interstitial H at the metastable form of the coincidence interface of C54 TiSi2(001) with N-terminated TiN(111), 1 solute atom/1.38 nm², supercell matching 7:19 surface cells, rotation θ = 4.2°, ε(TiN) = -3.1%, -3.6%, with a < b < c by r2SCAN (remark: not checked against measurements; an idealized interface, with no sites tried inside the TiN; the clean interface may be only metastable; the fracture surfaces are metastable; the host has moments that may be an artifact; the conductor would break within itself first) -> free-surface segregation energy from an interstitial site in bulk TiSi2 (negative if bound) (solute on the TiN fracture surface) -2.08 eV